Calculated properties

Cu₃Hf₅In₃Pt₂Sn₂ in P6₃mc, neutral vacancy on the copper sublattice; r²SCAN+rVV10; M_tot(with vacancy) − M_tot(pristine): 0.00 μB
Hf₃Lu₂N₆ in C2/m, neutral vacancy on the nitrogen sublattice; r²SCAN; M_tot(with vacancy) − M_tot(pristine): 0.00 μB
Cd₄Se₁₅Zn₁₂ in I4̄3m, neutral vacancy on the cadmium sublattice; r²SCAN; M_tot(with vacancy) − M_tot(pristine): 0.00 μB
Mn₃O₂₀Ta₇ in Cmmm, neutral vacancy on the oxygen sublattice; r²SCAN; M_tot(with vacancy) − M_tot(pristine): 1.86 μB
Gd2Ge2O7 in C2/m, neutral O vacancy; HSE; M_tot(with vacancy) − M_tot(pristine): 0.00 μB
Co₂Mn₂NiRhSn₂ in P4̄m2, neutral vacancy on the cobalt sublattice; r²SCAN; M_tot(with vacancy) − M_tot(pristine): -2.65 μB
Li₅Mo₇N₁₂ in C2/m, neutral vacancy on the nitrogen sublattice; r²SCAN; M_tot(with vacancy) − M_tot(pristine): -0.10 μB
half-Heusler NiSbSc, neutral vacancy on the nickel sublattice; r²SCAN; M_tot(with vacancy) − M_tot(pristine): 0.00 μB
Bi₂Mg₁₀Te₇ in Imm2, neutral vacancy on the tellurium sublattice; r²SCAN+rVV10; M_tot(with vacancy) − M_tot(pristine): 0.00 μB
hibonite (Al₁₂CaO₁₉), neutral vacancy on the oxygen sublattice; r²SCAN; M_tot(with vacancy) − M_tot(pristine): 0.00 μB
Hf2ON2 in Ibca, neutral N vacancy; r²SCAN; M_tot(with vacancy) − M_tot(pristine): 1 μB
IrLa₂O₆ in P2₁/c, neutral vacancy on the oxygen sublattice; r²SCAN; M_tot(with vacancy) − M_tot(pristine): 2.01 μB
InOSc in R3̄m, neutral vacancy on the oxygen sublattice; r²SCAN; M_tot(with vacancy) − M_tot(pristine): 0.00 μB
AuBiO₂ in P2₁/m, neutral vacancy on the bismuth sublattice; r²SCAN; M_tot(with vacancy) − M_tot(pristine): 0.00 μB
Mg6AgGa3 in P21/m, neutral Ga vacancy; r²SCAN; M_tot(with vacancy) − M_tot(pristine): 0.00 μB
BiIr₃O₁₄Pb₃Rh in R3̄m, neutral vacancy on the oxygen sublattice; r²SCAN; M_tot(with vacancy) − M_tot(pristine): 0.00 μB
GeSr₄Te₂ in Pnma, neutral vacancy on the tellurium sublattice; r²SCAN+rVV10; M_tot(with vacancy) − M_tot(pristine): 0.00 μB
CdO₆PbTe in P312, neutral vacancy on the oxygen sublattice; r²SCAN; M_tot(with vacancy) − M_tot(pristine): 0.00 μB
As₂O₈Zn₃ in P2₁/c, neutral vacancy on the oxygen sublattice; r²SCAN; M_tot(with vacancy) − M_tot(pristine): 0.00 μB
NiPt₈ in I4/mmm, neutral vacancy on the nickel sublattice; r²SCAN; M_tot(with vacancy) − M_tot(pristine): -3.02 μB
alpha-Zn2V2O7 in C2/c, neutral O vacancy; r²SCAN; M_tot(with vacancy) − M_tot(pristine): 2 μB
La₂Ni₃PdSb₄ in P4/nmm, neutral vacancy on the nickel sublattice; r²SCAN; M_tot(with vacancy) − M_tot(pristine): 0.00 μB
Mn₂O₂₀Ta₆Zn₃ in P1, neutral vacancy on the oxygen sublattice; r²SCAN+U; M_tot(with vacancy) − M_tot(pristine): 0.02 μB
C₄ReW₃ in P6̄m2, neutral vacancy on the carbon sublattice; r²SCAN; M_tot(with vacancy) − M_tot(pristine): 0.00 μB
AlHf₃LiNiPd₂Sn₂ in Imm2, neutral vacancy on the nickel sublattice; r²SCAN; M_tot(with vacancy) − M_tot(pristine): 0.00 μB
Ba₃Ir₆O₁₉Rb in P2₁, neutral vacancy on the oxygen sublattice; r²SCAN; M_tot(with vacancy) − M_tot(pristine): 0.19 μB
Fe₂Pd₅Tc in I4/mmm, neutral vacancy on the iron sublattice; r²SCAN; M_tot(with vacancy) − M_tot(pristine): 4.34 μB
cristobalite-type AsBO₄ in I4̄, neutral vacancy on the oxygen sublattice; r²SCAN; M_tot(with vacancy) − M_tot(pristine): 0.00 μB
B₂Ba₅BeN₆ in I4/mmm, neutral vacancy on the barium sublattice; r²SCAN+rVV10 (remark: unsure); M_tot(with vacancy) − M_tot(pristine): 0.00 μB
BaGe₃O₉Zr in P6̄c2, neutral vacancy on the oxygen sublattice; r²SCAN; M_tot(with vacancy) − M_tot(pristine): 0.00 μB
Cd₁₆S₁₅Te in Im3̄m, neutral vacancy on the cadmium sublattice; r²SCAN+rVV10; M_tot(with vacancy) − M_tot(pristine): 0.00 μB
Ce₂O₄Sr in Pnma, neutral vacancy on the strontium sublattice; r²SCAN; M_tot(with vacancy) − M_tot(pristine): -2 μB